Simulation summary

crystal, space group, case, functional, adsorption energy of intact NH3 (r²SCAN) [eV]
Hf3Cu4Sn4, "C2/m, no. 12", (20-1) surface plane, r²SCAN, -1.49